First-principles data

Q: What does PBE0-D3(BJ)//ωB97X-D3(BJ) give for the electron-impact fragmentation of AsH$_{2}$(NH$_{2}$) gas into the positive ion AsH$_{2}$⁺ and the negative ion NH$_{2}$⁻ (remark: not checked against measurements)?
A: The thermodynamic energy threshold E$_{thr}$ at 0 K is 11.59 eV.